Q: What does r2SCAN give for Cd2OS [Pnma, orthorhombic]?
A: The conduction-band effective mass is 0.14 m₀.

Task: estimate the r2SCAN result for Y2O2S [Immm].
Answer: conduction-band effective mass 0.65 m₀

Q: What does r2SCAN+rVV10 give for C12H12Br2CuN2 [C2/c, monoclinic]?
A: The conduction-band effective mass is 18.00 m₀.

Q: What does r2SCAN+rVV10 give for CsTl2CaCl5 [Immm]?
A: The conduction-band effective mass is 1.50 m₀.

Q: What does r2SCAN+rVV10 give for Ca8As5I [I-4, tetragonal]?
A: The conduction-band effective mass is 1.80 m₀.

Task: estimate the r2SCAN+rVV10 result for Cr2K2SiSe6 [C2/m, monoclinic].
Answer: conduction-band effective mass 2.20 m₀

Task: estimate the r2SCAN+rVV10 result for BaSeF [C2/m, monoclinic].
Answer: conduction-band effective mass 2.20 m₀

Q: What does r2SCAN+U give for CrCoNiO4 [P4122, tetragonal]?
A: The conduction-band effective mass is 5.40 m₀.

Task: estimate the r2SCAN result for Y3AsO6 [Cmc21].
Answer: conduction-band effective mass 2.50 m₀

Q: What does r2SCAN give for Rb2KScF6 [I4/m]?
A: The conduction-band effective mass is 0.54 m₀.

Q: What does r2SCAN give for TaScCa2O6 [P21/m, monoclinic]?
A: The conduction-band effective mass is 1.20 m₀.

Q: What does r2SCAN give for TlLuP2S6 [P21]?
A: The conduction-band effective mass is 1.40 m₀.

Q: What does r2SCAN give for suolunite (Ca2Si2O5(OH)2·H2O)?
A: The conduction-band effective mass is 0.48 m₀.

Task: estimate the r2SCAN result for Rb3Au2I [I4/mmm].
Answer: conduction-band effective mass 0.56 m₀

Q: What does r2SCAN+U give for iron pyroborate [P-1, triclinic]?
A: The conduction-band effective mass is 1.60 m₀.

Q: What does r2SCAN give for Cs3MnH5 [I4/mcm]?
A: The conduction-band effective mass is 5.90 m₀.

Task: estimate the r2SCAN result for Au2CuF12 [C2/c, monoclinic].
Answer: conduction-band effective mass 4.90 m₀

Task: estimate the r2SCAN result for VCu3SeS3 [R3m, rhombohedral].
Answer: conduction-band effective mass 2.20 m₀

Q: What does r2SCAN give for ZnSbF7 [Imma, orthorhombic]?
A: The conduction-band effective mass is 0.74 m₀.

Q: What does r2SCAN give for PbZrO4 [I41md]?
A: The conduction-band effective mass is 0.31 m₀.

Q: What does r2SCAN give for DyNa2IO6 [P21/c, monoclinic]?
A: The conduction-band effective mass is 0.70 m₀.

Q: What does r2SCAN+rVV10 give for PuTlNa2Br8 [P2/m, monoclinic]?
A: The conduction-band effective mass is 0.68 m₀.

Task: estimate the r2SCAN+U+rVV10 result for VPbRbBr6 [C2, monoclinic].
Answer: conduction-band effective mass 19.00 m₀

Q: What does r2SCAN give for BiTaO4 [Pnc2]?
A: The conduction-band effective mass is 1.90 m₀.